Computed values

compound & system & method & remark & Q$_{Bader}$ of O (ground state) [e] & O Bader charge (core-hole state, incl. hole charge) [e] \\
\hline
amorphous HfO$_2$ with 6.7 OH groups/nm² & surface O atom (bonded to Hf, and to Si of the adsorbate; accepting an H bond from O; level with the adsorbate-free surface's top heavy atom) beside reacted SiH3Cl (split into SiH3 (on O) and Cl (on Hf)), at a coverage of 0.84/nm² & r2SCAN on r2SCAN+rVV10 geometries & one small patch, and a learned potential made the glass; other products may be lower & -1.49 & -0.86 \\